Relaxed structures from a DFT study of P substituting for Si at the Σ3 (111)[1-10] symmetric tilt grain boundary in fluorite NiSi2

They can include metastable forms and reference structures, such as a clean host or a free molecule. Learned potentials proposed many of the starting structures, and made any amorphous part.

A periodic cell (Ni70PSi139), relaxed in r2SCAN with the first 14 atoms held:
210
Lattice="9.5214 -3.2983 0 7.6171 6.5966 0 0 0 32.7343" pbc="T T T"
Si 1.904 0 1.201
Si 5.713 0 1.201
Si 9.521 0 1.201
Si 3.809 3.298 1.201
Si 7.617 3.298 1.201
Si 11.426 3.298 1.201
Si 15.234 3.298 1.201
Si 1.904 0 31.534
Si 5.713 0 31.534
Si 9.521 0 31.534
Si 3.809 3.298 31.534
Si 7.617 3.298 31.534
Si 11.426 3.298 31.534
Si 15.234 3.298 31.534
Ni 3.808 -1.098 2.082
Ni 7.617 -1.097 2.081
Ni 11.426 -1.098 2.082
Ni 5.713 2.201 2.081
Ni 9.521 2.2 2.081
Ni 13.33 2.2 2.083
Ni 7.617 5.499 2.082
Si 9.521 -2.196 2.658
Si 3.809 1.102 2.658
Si 7.617 1.102 2.659
Si 11.425 1.102 2.659
Si 5.713 4.4 2.659
Si 9.521 4.4 2.658
Si 13.33 4.4 2.659
Si 3.804 -1.105 4.312
Si 7.612 -1.103 4.311
Si 11.424 -1.104 4.312
Si 5.71 2.195 4.311
Si 9.518 2.193 4.311
Si 13.326 2.195 4.313
Si 7.613 5.495 4.312
Ni 9.518 -2.199 5.114
Ni 3.809 1.094 5.114
Ni 7.614 1.096 5.114
Ni 11.423 1.095 5.114
Ni 5.71 4.394 5.114
Ni 9.516 4.392 5.114
Ni 13.326 4.394 5.114
Si 1.901 -0.004 5.83
Si 5.712 -0.005 5.838
Si 9.517 -0.002 5.838
Si 3.806 3.294 5.834
Si 7.612 3.292 5.838
Si 11.421 3.293 5.835
Si 15.23 3.295 5.835
Si 9.514 -2.202 7.419
Si 3.808 1.09 7.419
Si 7.612 1.091 7.42
Si 11.421 1.09 7.419
Si 5.707 4.391 7.419
Si 9.512 4.386 7.418
Si 13.323 4.389 7.419
Ni 1.899 -0.009 8.174
Ni 5.714 -0.011 8.193
Ni 9.515 -0.002 8.193
Ni 3.806 3.289 8.184
Ni 7.607 3.286 8.193
Ni 11.418 3.288 8.184
Ni 15.229 3.293 8.184
Si 3.804 -1.108 8.944
Si 11.422 -1.109 8.944
Si 13.326 2.19 8.95
Si 7.614 5.489 8.944
Si 7.618 -1.109 8.965
Si 5.706 2.187 8.964
Si 9.516 2.195 8.964
Si 1.899 -0.012 10.519
Si 5.719 -0.017 10.542
Si 9.514 0 10.542
Si 3.802 3.285 10.533
Si 7.602 3.278 10.542
Si 11.42 3.287 10.532
Si 15.23 3.286 10.532
Ni 3.804 -1.11 11.242
Ni 11.416 -1.112 11.242
Ni 7.612 5.482 11.242
Ni 7.626 -1.118 11.281
Ni 5.694 2.177 11.281
Ni 9.513 2.202 11.281
Ni 13.323 2.187 11.258
Si 9.529 -2.221 12.076
Si 3.787 1.08 12.075
Si 7.611 1.087 12.07
Si 11.418 1.088 12.054
Si 5.706 4.384 12.054
Si 9.517 4.402 12.076
Si 13.326 4.386 12.054
Si 3.832 -1.131 13.658
Si 7.644 -1.127 13.74
Si 11.415 -1.084 13.657
Si 5.68 2.156 13.74
Si 9.505 2.216 13.74
Si 13.322 2.181 13.712
Si 7.581 5.46 13.657
Ni 9.565 -2.248 14.319
Ni 3.749 1.054 14.319
Ni 7.61 1.083 14.296
Ni 11.409 1.096 14.284
Ni 5.697 4.365 14.284
Ni 9.517 4.441 14.32
Ni 13.34 4.381 14.284
P 1.898 -0.014 15.231
Si 5.705 -0.021 15.171
Si 9.519 -0.013 15.171
Si 13.313 -0.012 15.171
Si 7.605 3.287 15.171
Si 11.428 3.29 15.171
Si 15.23 3.271 15.171
Si 1.9 -0.014 17.57
Si 5.705 -0.015 17.568
Si 9.518 -0.018 17.568
Si 3.8 3.281 17.569
Si 7.613 3.287 17.568
Si 11.422 3.289 17.569
Si 15.234 3.281 17.569
Ni 9.523 -2.219 18.442
Ni 3.798 1.08 18.442
Ni 7.612 1.083 18.444
Ni 11.419 1.086 18.446
Ni 5.707 4.378 18.447
Ni 9.517 4.388 18.442
Ni 13.329 4.382 18.446
Si 3.808 -1.117 19.029
Si 7.616 -1.116 19.023
Si 11.42 -1.112 19.029
Si 5.706 2.179 19.023
Si 9.515 2.186 19.022
Si 13.325 2.182 19.024
Si 7.609 5.478 19.029
Si 9.52 -2.209 20.674
Si 3.805 1.089 20.674
Si 7.614 1.09 20.675
Si 11.423 1.089 20.677
Si 5.711 4.387 20.677
Si 9.519 4.389 20.674
Si 13.328 4.388 20.677
Ni 3.807 -1.11 21.479
Ni 7.616 -1.11 21.476
Ni 11.423 -1.108 21.479
Ni 5.709 2.188 21.476
Ni 9.519 2.19 21.476
Ni 13.327 2.189 21.477
Ni 7.614 5.486 21.479
Si 1.902 -0.01 22.199
Si 5.712 -0.01 22.199
Si 9.519 -0.009 22.199
Si 3.806 3.289 22.201
Si 7.614 3.288 22.199
Si 11.423 3.288 22.2
Si 15.232 3.289 22.2
Si 3.806 -1.107 23.784
Si 7.614 -1.107 23.782
Si 11.423 -1.107 23.784
Si 5.71 2.191 23.783
Si 9.518 2.191 23.782
Si 13.327 2.191 23.783
Si 7.614 5.489 23.784
Ni 5.709 -0.008 24.55
Ni 9.517 -0.007 24.55
Ni 7.612 3.29 24.549
Ni 1.9 -0.008 24.55
Ni 3.805 3.291 24.551
Ni 11.421 3.29 24.551
Ni 15.23 3.291 24.55
Si 9.517 -2.206 25.316
Si 3.804 1.092 25.316
Si 7.612 1.092 25.317
Si 11.421 1.092 25.317
Si 5.708 4.391 25.317
Si 9.516 4.39 25.316
Si 13.325 4.39 25.317
Si 1.899 -0.006 26.901
Si 5.708 -0.006 26.901
Si 9.516 -0.005 26.901
Si 3.803 3.292 26.901
Si 7.611 3.292 26.901
Si 11.42 3.292 26.901
Si 15.229 3.292 26.901
Ni 9.516 -2.204 27.622
Ni 3.804 1.094 27.622
Ni 7.612 1.094 27.622
Ni 11.42 1.094 27.623
Ni 5.708 4.392 27.622
Ni 9.516 4.392 27.622
Ni 13.325 4.392 27.623
Si 3.803 -1.105 28.424
Si 7.612 -1.105 28.424
Si 11.421 -1.105 28.424
Si 5.708 2.193 28.424
Si 9.516 2.193 28.424
Si 13.325 2.193 28.424
Si 7.612 5.492 28.424
Si 9.521 -2.197 30.078
Si 3.808 1.101 30.078
Si 7.617 1.101 30.077
Si 11.425 1.101 30.078
Si 5.712 4.399 30.077
Si 9.521 4.399 30.078
Si 13.329 4.399 30.077
Ni 3.808 -1.098 30.654
Ni 7.616 -1.098 30.654
Ni 11.425 -1.098 30.654
Ni 5.712 2.2 30.654
Ni 9.521 2.2 30.654
Ni 13.329 2.2 30.654
Ni 7.616 5.498 30.653

A periodic cell (Ni70PSi139), relaxed in r2SCAN with the first 14 atoms held:
210
Lattice="9.5214 -3.2983 0 7.6171 6.5966 0 0 0 32.7343" pbc="T T T"
Si 1.904 0 1.201
Si 5.713 0 1.201
Si 9.521 0 1.201
Si 3.809 3.298 1.201
Si 7.617 3.298 1.201
Si 11.426 3.298 1.201
Si 15.234 3.298 1.201
Si 1.904 0 31.534
Si 5.713 0 31.534
Si 9.521 0 31.534
Si 3.809 3.298 31.534
Si 7.617 3.298 31.534
Si 11.426 3.298 31.534
Si 15.234 3.298 31.534
Ni 3.808 -1.097 2.078
Ni 7.617 -1.098 2.078
Ni 11.425 -1.098 2.079
Ni 5.713 2.2 2.081
Ni 9.522 2.201 2.08
Ni 13.33 2.2 2.079
Ni 7.616 5.499 2.08
Si 9.522 -2.196 2.657
Si 3.808 1.102 2.657
Si 7.618 1.102 2.657
Si 11.426 1.102 2.657
Si 5.713 4.4 2.657
Si 9.522 4.401 2.656
Si 13.33 4.4 2.654
Si 3.805 -1.102 4.308
Si 7.615 -1.103 4.308
Si 11.422 -1.103 4.309
Si 5.71 2.194 4.31
Si 9.518 2.197 4.31
Si 13.325 2.194 4.308
Si 7.612 5.493 4.31
Ni 9.519 -2.202 5.111
Ni 3.805 1.096 5.112
Ni 7.617 1.095 5.112
Ni 11.422 1.096 5.111
Ni 5.707 4.393 5.112
Ni 9.518 4.397 5.112
Ni 13.327 4.394 5.106
Si 1.901 -0.002 5.835
Si 5.71 -0.004 5.829
Si 9.52 -0.005 5.835
Si 3.803 3.293 5.835
Si 7.614 3.295 5.83
Si 11.422 3.295 5.828
Si 15.23 3.294 5.829
Si 9.516 -2.207 7.415
Si 3.802 1.092 7.416
Si 7.615 1.09 7.416
Si 11.418 1.091 7.416
Si 5.703 4.387 7.416
Si 9.514 4.394 7.416
Si 13.324 4.39 7.41
Ni 1.899 -0.002 8.19
Ni 5.709 -0.009 8.176
Ni 9.521 -0.012 8.19
Ni 3.797 3.288 8.19
Ni 7.612 3.29 8.178
Ni 11.42 3.292 8.176
Ni 15.228 3.289 8.177
Si 3.806 -1.106 8.944
Si 7.613 -1.109 8.944
Si 5.71 2.19 8.943
Si 9.518 2.192 8.943
Si 13.324 2.192 8.944
Si 7.612 5.489 8.944
Si 11.421 -1.108 8.969
Si 1.899 -0.011 10.538
Si 5.709 -0.015 10.522
Si 9.516 -0.014 10.538
Si 3.799 3.286 10.538
Si 7.61 3.286 10.526
Si 11.419 3.289 10.522
Si 15.224 3.285 10.522
Ni 5.708 2.188 11.247
Ni 9.511 2.188 11.247
Ni 13.326 2.189 11.25
Ni 7.609 5.481 11.248
Ni 3.802 -1.117 11.251
Ni 7.605 -1.11 11.25
Ni 11.418 -1.113 11.292
Si 9.486 -2.227 12.037
Si 3.829 1.071 12.037
Si 11.418 1.118 12.037
Si 7.606 1.09 12.052
Si 5.709 4.386 12.053
Si 9.513 4.381 12.053
Si 13.323 4.385 12.056
Si 3.798 -1.112 13.706
Si 7.614 -1.12 13.705
P 11.415 -1.12 13.691
Si 5.687 2.194 13.701
Si 9.507 2.159 13.702
Si 13.315 2.175 13.704
Si 7.627 5.484 13.702
Ni 9.557 -2.193 14.276
Ni 11.414 1.028 14.275
Ni 3.755 1.109 14.276
Ni 7.582 1.083 14.283
Ni 5.718 4.401 14.283
Ni 9.524 4.357 14.284
Ni 13.321 4.379 14.29
Si 1.898 -0.064 15.203
Si 5.679 -0.006 15.164
Si 9.469 0.005 15.203
Si 3.839 3.309 15.203
Si 7.608 3.282 15.17
Si 11.42 3.254 15.164
Si 15.247 3.297 15.164
Si 1.897 -0.014 17.592
Si 5.699 -0.014 17.568
Si 9.515 -0.017 17.592
Si 3.799 3.282 17.592
Si 7.61 3.283 17.572
Si 11.419 3.276 17.569
Si 15.232 3.287 17.568
Ni 13.323 4.381 18.445
Ni 9.515 -2.216 18.457
Ni 3.8 1.083 18.457
Ni 7.607 1.082 18.451
Ni 11.418 1.081 18.457
Ni 5.706 4.384 18.451
Ni 9.516 4.378 18.451
Si 3.804 -1.119 19.031
Si 7.607 -1.118 19.03
Si 11.418 -1.117 19.041
Si 5.706 2.182 19.032
Si 9.513 2.181 19.032
Si 13.323 2.185 19.031
Si 7.61 5.478 19.032
Si 9.517 -2.209 20.686
Si 3.805 1.088 20.686
Si 7.612 1.089 20.681
Si 11.422 1.089 20.686
Si 5.709 4.388 20.681
Si 9.518 4.386 20.681
Si 13.326 4.387 20.678
Ni 3.805 -1.111 21.483
Ni 7.612 -1.11 21.483
Ni 11.422 -1.11 21.487
Ni 5.709 2.189 21.483
Ni 9.516 2.188 21.483
Ni 13.326 2.189 21.483
Ni 7.614 5.486 21.483
Si 1.901 -0.011 22.206
Si 5.709 -0.01 22.205
Si 9.517 -0.01 22.206
Si 3.805 3.289 22.207
Si 7.614 3.288 22.206
Si 11.422 3.288 22.206
Si 15.231 3.288 22.205
Si 3.805 -1.108 23.789
Si 7.613 -1.107 23.789
Si 11.422 -1.107 23.791
Si 5.709 2.191 23.789
Si 9.517 2.191 23.789
Si 13.326 2.191 23.788
Si 7.614 5.489 23.789
Ni 1.9 -0.009 24.556
Ni 5.708 -0.008 24.555
Ni 9.516 -0.008 24.556
Ni 3.804 3.291 24.556
Ni 7.612 3.29 24.556
Ni 11.421 3.29 24.555
Ni 15.23 3.291 24.555
Si 9.516 -2.207 25.322
Si 3.803 1.092 25.322
Si 7.611 1.092 25.322
Si 11.42 1.091 25.322
Si 5.707 4.39 25.322
Si 9.516 4.39 25.322
Si 13.324 4.39 25.321
Si 1.899 -0.006 26.906
Si 5.707 -0.006 26.905
Si 9.515 -0.006 26.906
Si 3.803 3.292 26.905
Si 7.611 3.292 26.906
Si 11.42 3.292 26.905
Si 15.228 3.292 26.905
Ni 9.516 -2.205 27.627
Ni 3.803 1.094 27.627
Ni 7.611 1.093 27.627
Ni 11.42 1.093 27.627
Ni 5.707 4.392 27.627
Ni 9.516 4.392 27.627
Ni 13.324 4.392 27.626
Si 3.803 -1.105 28.427
Si 7.612 -1.105 28.427
Si 11.42 -1.105 28.427
Si 5.707 2.193 28.427
Si 9.516 2.193 28.427
Si 13.324 2.193 28.427
Si 7.612 5.491 28.427
Si 9.521 -2.197 30.081
Si 3.808 1.101 30.08
Si 7.616 1.101 30.08
Si 11.425 1.101 30.08
Si 5.712 4.399 30.08
Si 9.521 4.399 30.081
Si 13.329 4.399 30.08
Ni 3.808 -1.098 30.656
Ni 7.616 -1.098 30.656
Ni 11.425 -1.098 30.656
Ni 5.712 2.2 30.656
Ni 9.521 2.2 30.656
Ni 13.329 2.2 30.656
Ni 7.616 5.498 30.657
